PBE0-D3(BJ)/SMD//B3LYP-D4 run on aqueous reaction HF + H6O9Si3 (SMILES O[Si]1(O)O[Si](O)(O)O[Si](O)(O)O1) → Si(OH)3(OSi(OH)2(OSiF(OH)2)), pure water as a continuum only, non-dissociated solutes at 1 mol/L (remark: checked against only a few measurements; the continuum hydrates HF too weakly) finished: Gibbs energy of reaction at 25 °C = -17.2 kJ/mol
DFT-HSE06 run on regular C-C bond near the SiO2/4H-SiC interface (polar faces, model 4), 1.1 Å into the 4H-SiC from interface 1, the Si face, (0001), of 4H-SiC against SiO2, at a site bonded to 1 C + 3 Si (remark: one site in one model; this method missed its lab check) finished: effective correlation energy U (charge -1) = -0.64 eV
r2SCAN-D4/SMD//B3LYP-D4 with no outer waters run on PbF(H2O)3+ + F- = PbF2(H2O) + 2 H2O (aqueous) (remark: the same calculation in ωB97M-V/SMD missed its lab check; the method's mean absolute error on like measurements is 8.8 log units) finished: log10 of the binding constant at 25 °C = 15.3
DFT-PBEsol run on Cu (copper) [Fm-3m, cubic], atomic H_ads on the (100) face, (9 -1 1) vicinal without reconstruction, 11.4 Å wide terraces separated by steps running along [011], step-bound H with bonds to 2 edge Cu and 1 Cu at the bottom of the step, H–H spacing 7.6 Å along the step (remark: not checked against measurements) finished: energy relative to its best terrace site = -0.03 eV
DD-PBE0 on HSE06 geometries run on hafnon (hafnium silicate), hafnium vacancy, charge -1, spin 1/2, about C1 symmetry, nucleus: O with 1 Si at 1.63 Å and 2 Hf at 2.11 to 2.33 Å, 2.74 Å from the atom with the most spin (remark: this charge is never the stable one) finished: isotropic ¹⁷O hyperfine coupling a = -6.80 MHz, axial ¹⁷O hyperfine coupling b (A∥ = a + 2b) = -5.60 MHz, quadrupole coupling eQVzz/h of ¹⁷O = 2.91 MHz, net spin on the atom (in its Voronoi cell) = 0.029 electrons
transition-state theory on r2SCAN+rVV10 run on clean (100) surface of TiN, reaction [CHO2]* + Ru(tmm)(CO)3 → [CHO2]Ru(tmm)(CO)2* + CO (Ru(tmm)(CO)3 = tricarbonyl(trimethylenemethane)ruthenium) at a full inhibitor layer of HCOOH (bound by HCOOH → CHO2* + ½ H2; 5.6 per nm²), supercell area 1.78 nm², p_gas = 10 Pa (remark: not checked against measurements; from a constrained structure, not a true saddle; with estimated vibrations) finished: Arrhenius activation energy of the reaction from the adsorbed state (250 °C) = 2.35 eV, log10 of the prefactor of the reaction from the adsorbed state in s⁻¹ (250 °C) = 13.2, log10 of the rate constant of the reaction from the adsorbed state in s⁻¹ (250 °C) = -9.5, log10 of the reverse rate constant in s⁻¹ (250 °C) = 8.5, log10 of the reaction probability per collision (250 °C) = -22.6
optB88-vdW//rev-vdW-DF2 run on reaction Mo(Cp)* → Mo(cyclo[CCHCHCHCH])* + H* on Si-terminated hexagonal MoSi2(10-11) (remark: the same calculation in rev-vdW-DF2 missed its lab check) finished: activation barrier from the adsorbed reactant = 1.81 eV
DFT-HSE06 run on the (-211) twin boundary in monoclinic HfO2 (remark: not checked against measurements) finished: grain boundary energy = 1.436 J/m²
PBE0-D3(BJ)/SMD//B3LYP-D4 with no outer waters run on coordination of the H2PO4⁻ anion to [Ni(H2PO4)(H2O)5]⁺ in water to yield neutral [Ni(H2PO4)2(H2O)4] and release one H2O, ligand, in any protonation state: phosphate (remark: the same calculation in ωB97M-V/SMD missed its lab check; the method's mean absolute error on like measurements is 8.8 log units) finished: log10 of the binding constant at 25 °C = 6.4
DD-RSH-CAM run on bixbyite indium oxide [Ia-3, cubic], sulfur replacing oxygen (remark: a further charge may be stable) finished: highest stable charge = 6 e, lowest stable charge = 0.00 e
PBEsol + Boltzmann transport with a constant mean free path run on BaAlGeF [P4/nmm, tetragonal], structure optimized with r2SCAN (remark: the same calculation in r2SCAN missed its lab check; the mean Hall coefficient's sign depends on the scattering that is assumed; may not be converged; so anisotropic that a polycrystal's value can lie far from the mean; numerically unsure, as it hardly conducts in one direction) finished: apparent carrier density from the size of the mean Hall coefficient at 295 K = 0.340 ×10²² cm⁻³
DFT-r2SCAN run on β-Ga2O3 [C2/m], C on O's site next to a vacancy of O, in the lowest form on its migration path (remark: a rival form or path lies close; not checked against measurements) finished: lowest principal value of the elastic dipole (positive if it expands the crystal) (charge 0) = 9.8 eV, middle principal value of the elastic dipole (positive if it expands the crystal) (charge 0) = 9.8 eV, highest principal value of the elastic dipole (positive if it expands the crystal) (charge 0) = 13.2 eV
PBEsol ΔSCF on r2SCAN+rVV10 geometries run on F-terminated amorphous Al2O3 (7.2 F nm⁻²), B atom (bonded to 3 F, and to O of the surface) of intact adsorbed BF3, 0.90 nm⁻² coverage (remark: its lab check passed, but had no case like this; one small patch, and a learned potential made the glass; the surface is metastable, as it has a lower form; a bond of the surface opens) finished: core-level B 1s binding energy (from the vacuum level of the adsorbate-free surface, calibrated to one measured line) = 201.02 eV
transition-state theory with Eckart tunneling on PW6B95-D3(BJ)//ωB97X-D3(BJ) run on gas-phase abstraction pathway from MoF5 + CH3 to MoF4 + CH3F (remark: not checked against measurements) finished: log10 of the rate constant in cm³ molecule⁻¹ s⁻¹ (100 °C, high-pressure limit) = -14.6, log10 of the rate constant in cm³ molecule⁻¹ s⁻¹ (200 °C, high-pressure limit) = -14.2, log10 of the rate constant in cm³ molecule⁻¹ s⁻¹ (300 °C, high-pressure limit) = -13.9, log10 of the rate constant in cm³ molecule⁻¹ s⁻¹ (400 °C, high-pressure limit) = -13.6
ωB97M-V/C-PCM//B3LYP-D4 run on HF2⁻-mediated Si–Sn bond scission in the SiGeSn model cluster SiH2(OH)-SnH3 in water, extra explicit H2O: 3, etchant: 1 mol/L, pathway: direct, no adduct (remark: this method missed its lab check; the change with temperature is unreliable) finished: log10 of the Eyring rate per bond in s⁻¹ (80 °C, 1 mol/L of etchant) = 2.5
rev-vdW-DF2//r2SCAN+rVV10 run on bare Al(111) following oxygen adsorption, 3.6 × 10¹⁴ cm⁻² O added, reaction O(g) → O(surface), in-plane supercell area: 0.83 nm2 (remark: r2SCAN+rVV10 missed its lab check) finished: mean reaction energy (from zero up to this coverage) = -7.67 eV
HSE06 (partly with r2SCAN force constants) + T-matrix run on 4H-silicon carbide, vanadium replacing carbon, polytype 4H, cubic-like (k) C position, uncharged defect, 3 unpaired e⁻, V displaced on relaxation to an interstitial-like position next to the vacated site (remark: not checked against measurements; leaves out scattering by the defect's spin or reorientation; from a small supercell, whose images affect the defect strongly) finished: resonant phonon-scattering frequency = 5.7 THz
DFT-PBEsol run on Co (cobalt) [P63/mmc, hexagonal], decohesion at a (0001) layer of cadmium atoms substituting for cobalt, cadmium sheet concentration 4.78/nm², equivalent to 1 in every 4 primitive planar cells, neutral supercell, split at an interlayer distance of 1.98 Å and then relaxed, Cd on the exposed face finished: Bader charge of Cd = 0.13 e, shortest Cd-Co distance = 2.628 Å, height of Cd above the outermost host atom = 0.93 Å, magnetic moment of Cd = 0.07 μB
r2SCAN + a Boltzmann size-effect model run on B2 ruthenium aluminide, (001) single crystal, in-plane transport perpendicular to [100], fully diffuse surface scattering (p = 0) (remark: not checked against measurements; its bulk resistivity comes from a calculation that missed its lab check) finished: square-wire resistivity at 295 K (5 nm wide) = 14.3 μΩ cm, square-wire resistivity at 295 K (10 nm wide) = 10.4 μΩ cm, square-wire resistivity at 295 K (20 nm wide) = 8.49 μΩ cm
one-shot HSE06 on r2SCAN+rVV10 orbitals and geometries run on free-standing brookite TiO2(100) slab with 6 cation layers, orientation given for a 9.2 × 5.4 × 5.1 Å bulk cell, each surface carrying 1 adsorbed H2O per 28 Å² (remark: not checked against measurements; these methods wrongly put other TiO2 phases below rutile) finished: energy relative to the bulk rutile (P42/mnm) phase and free H2O at 0 K = 52.2 meV per cation, energy of the crystal that it was cut from relative to the bulk rutile (P42/mnm) phase = -42.7 meV per cation
DFT-r2SCAN run on amorphous indium gallium zinc oxide with an atomic ratio of In:Ga:Zn = 1:3:2, O atom (bonded to 1 Ga and 3 Zn; 3.32 Å from the defect) at an O vacancy (charge +2; the missing O was bonded to 1 In, 1 Ga and 2 Zn; nearest metals In at 2.4 Å, Zn at 2.5 Å, Zn at 2.8 Å, Ga at 3.0 Å and Ga at 3.3 Å) (remark: such values missed their lab check; a learned potential made the glass; the sign means little, as η is near 1) finished: quadrupole coupling C_Q of ¹⁷O = 4.04 MHz, field-gradient asymmetry η = 0.96
DFT-r2SCAN run on amorphous In-Zn-O with In:Zn = 1:3, Zn atom (bonded to 4 O; 3.84 Å from the defect) at interstitial H (charge -1; as H on metal; nearest metals Zn at 1.6 Å, Zn at 1.8 Å, In at 2.2 Å, Zn at 2.6 Å and Zn at 3.4 Å) (remark: not checked against measurements; a learned potential made the glass; usually not the lowest form at this charge; includes a lasting rearrangement of the glass; without the cell's charged background, about 0.2 eV higher per unit of positive charge; with the core hole its sign may differ) finished: initial-state Zn 1s binding-energy shift (relative to its element's mean in the defect-free film) = -0.35 eV, initial-state Zn 1s binding-energy shift (relative to the same atom without the defect) = -0.01 eV
optB88-vdW//rev-vdW-DF2 run on NHN* dissociation to NH* + N* at the (111) surface of iridium (remark: the same calculation in rev-vdW-DF2 missed its lab check) finished: activation barrier from the adsorbed reactant = 1.25 eV
HSE06 on r2SCAN geometries run on amorphous indium gallium zinc oxide with an atomic ratio of In:Ga:Zn = 5:1:6, O atom (bonded to 1 In, 1 Ga and 2 Zn at 1.88 to 2.53 Å), melt-quench model no. 3, without defects (remark: such values missed their lab check; a learned potential made the glass) finished: quadrupole coupling C_Q of ¹⁷O = 3.38 MHz
r2SCAN-D4//ωB97X-D3(BJ) run on gas-phase dissociative ionization e⁻ + AsH2(SMe) → AsH2⁺ + SMe + 2 e⁻ (remark: not checked against measurements) finished: thermochemical threshold energy at 0 K = 12.03 eV
DFT-PBEsol run on Si (silicon) [Fd-3m, cubic], stretched equally in all directions within (111), thickness unconstrained (remark: not checked against measurements) finished: ideal biaxial strength (first peak of the true stress) = 17.9 GPa, engineering biaxial strain at the peak stress = 20 %
ωB97M-V//ωB97X-D3(BJ) run on gaseous CuI, name: copper monoiodide finished: Cu 4s share of the extra electron's orbital in the relaxed anion = 70 %, I 5p share of the extra electron's orbital in the relaxed anion = 14 %, share of the extra electron's orbital in the relaxed anion that lies outside the free atoms' occupied shells = 11 %, root-mean-square radius of the extra electron's orbital in the relaxed anion = 2.4 Å
ωB97X-D3(BJ) run on gaseous SnEt3Cl⁺, doublet, cation of: chlorotriethyltin finished: largest C-Sn-Cl angle = 110 degrees
r2SCAN ΔSCF on r2SCAN+rVV10 geometries run on non-crystalline SiO2 carrying 4.1 OH per nm² of surface, O atom (in C4H11OSi; bonded to C and Si; accepting an H bond from O) of the adsorbed product of the step O-H* + SiMe3(OEt) → O-SiMe2(OEt)* + CH4, 0.69 nm⁻² coverage (remark: its lab check passed, but had no case like this; one small patch, and a learned potential made the glass; the surface is metastable, as it has a lower form; the product may have lower forms) finished: core-level O 1s binding energy (from the vacuum level of the adsorbate-free surface, calibrated to one measured line) = 537.95 eV, core-level O 1s binding-energy shift (relative to the substrate's own line) = -0.25 eV, initial-state part of the O 1s shift (relative to the substrate's own line) = -0.14 eV, final-state (screening) part of the O 1s shift (relative to the substrate's own line) = -0.11 eV
scalar-relativistic r2SCAN run on isolated neutral Al–Cu diatomic system, projectile: Al, target: Cu at rest, energy: lab frame, scattering: classical, potential: repulsive part, state: lowest found (remark: not checked against measurements) finished: nuclear stopping cross section (at 142 eV) = 169 eV Å², nuclear stopping cross section (at 427 eV) = 307 eV Å², nuclear stopping cross section (at 1425 eV) = 502 eV Å², nuclear stopping cross section (at 4274 eV) = 694 eV Å²
DFT-r2SCAN run on amorphous In-Ga-Zn oxide (In:Ga:Zn = 1:1:4), O atom (neighbours Ga at 1.82 Å (which has 4 O), Zn at 1.89 Å (4 O), Zn at 1.94 Å (4 O)), defect-free, quenched sample 4 (remark: not checked against measurements; a learned potential made the glass) finished: initial-state O 1s binding-energy shift (relative to its element's mean in the defect-free film) = -0.34 eV
DD-RSH-CAM run on sphalerite zinc selenide, oxygen in an interstitial position (remark: a lower state may be missing; this method missed its lab check) finished: transition level above valence band (0/-2) = 1.96 eV, transition level below conduction band (0/-2) = 1.12 eV